1. BiSb₃Te₆ (space group R3m): r²SCAN+rVV10 crystal density 6.63 g/cm³, energy above the convex hull of competing phases 1 meV/atom, atomization energy per atom 2.74 eV per atom
2. HfNbN2 (space group I41/amd): r²SCAN crystal density 11.12 g/cm³, atomization energy per atom 7.10 eV per atom, Fermi-level density of states 0.432 per eV per atom
3. Nd₄TlRb₃Te₈ (space group R3̄m): r²SCAN+rVV10 crystal density 5.60 g/cm³, energy above the convex hull of competing phases 3 meV/atom
4. SrSb₃ (space group C2/m): r²SCAN crystal density 5.49 g/cm³, energy above the convex hull of competing phases 64 meV/atom, Fermi-level density of states 0.03 per eV per atom
5. BeSiS₃ (space group C222): r²SCAN+rVV10 crystal density 2.51 g/cm³, energy above the convex hull of competing phases 57 meV/atom, atomization energy per atom 4.48 eV per atom
6. Ni₅Ti₄Li₄Ge₅ (space group I4̄): r²SCAN+rVV10 crystal density 6.13 g/cm³, atomization energy per atom 4.55 eV per atom
7. Sn₂OF₅ (space group C2): r²SCAN crystal density 4.51 g/cm³, energy above the convex hull of competing phases 163 meV/atom, atomization energy per atom 4.05 eV per atom, Fermi-level density of states 0.14 per eV per atom
8. MgB₂ (space group Cmmm): r²SCAN crystal density 2.52 g/cm³, energy above the convex hull of competing phases 194 meV/atom, atomization energy per atom 4.69 eV per atom, Fermi-level density of states 0.20 per eV per atom; vs measured: MgB2 (P6/mmm): density 2.57 g/cm³, cohesive energy 323.3 kcal/mol (derived from formation enthalpy at 298 K)
9. In₃MgSb₃Te (space group R3m): r²SCAN+rVV10 crystal density 5.17 g/cm³, energy above the convex hull of competing phases 85 meV/atom, atomization energy per atom 2.90 eV per atom
10. Zn₂AuAg (space group P2₁): r²SCAN crystal density 11.37 g/cm³, energy above the convex hull of competing phases 19 meV/atom, atomization energy per atom 2.45 eV per atom, Fermi-level density of states 0.26 per eV per atom
11. Li3Mo2N4 (space group P-6m2): r²SCAN crystal density 5.45 g/cm³, atomization energy per atom 4.65 eV per atom, Fermi-level density of states 0.21 per eV per atom
12. Al₄GeO₈ (space group P4₂/nnm): r²SCAN crystal density 4.26 g/cm³, energy above the convex hull of competing phases 25 meV/atom, atomization energy per atom 6.10 eV per atom; vs measured: Al4GeO8 (phase not stated): density 3.63 g/cm³
13. TiUCrO₆ (space group P312): r²SCAN crystal density 6.94 g/cm³, energy above the convex hull of competing phases 6 meV/atom, atomization energy per atom 6.58 eV per atom
14. Nb₂TiC₃ (space group C2/m): r²SCAN crystal density 6.85 g/cm³, energy above the convex hull of competing phases -2 meV/atom, atomization energy per atom 7.51 eV per atom, Fermi-level density of states 0.31 per eV per atom
15. Nb₃Mg₂La₃O₁₄ (space group P1): r²SCAN crystal density 5.54 g/cm³, energy above the convex hull of competing phases 41 meV/atom, atomization energy per atom 6.67 eV per atom
16. Ta₄GeSi₇ (space group P3₂12): r²SCAN crystal density 9.41 g/cm³, energy above the convex hull of competing phases 22 meV/atom, atomization energy per atom 6.12 eV per atom, Fermi-level density of states 0.31 per eV per atom
17. LuRbF₄ (space group P2₁/c): r²SCAN crystal density 5.59 g/cm³, energy above the convex hull of competing phases 15 meV/atom, atomization energy per atom 5.37 eV per atom
18. WVBa₂O₆ (space group Fm3̄m): r²SCAN+U crystal density 7.53 g/cm³, energy above the convex hull of competing phases -13 meV/atom
19. Ag₂Te₅ (space group R3̄m): vdW-DF-cx crystal density 7.59 g/cm³, energy above the convex hull of competing phases 23 meV/atom, Fermi-level density of states 0.61 per eV per atom
20. SnPb₂GeS₄ (space group R3m): r²SCAN crystal density 6.15 g/cm³, energy above the convex hull of competing phases 104 meV/atom, atomization energy per atom 3.52 eV per atom
21. PtCuO₂ (space group Pmna): r²SCAN+U crystal density 10.21 g/cm³, energy above the convex hull of competing phases -42 meV/atom
22. HBO₂ (space group P1): r²SCAN crystal density 2.62 g/cm³, atomization energy per atom 5.50 eV per atom; vs measured: HBO2 (phase not stated): density 2.486 g/cm³
23. IrRe₉ (space group Amm2): r²SCAN crystal density 21.23 g/cm³, atomization energy per atom 7.58 eV per atom, Fermi-level density of states 0.728 per eV per atom
24. Sr2CuO2F2 (space group I4/mmm): r²SCAN+U crystal density 5.10 g/cm³, energy above the convex hull of competing phases 21 meV/atom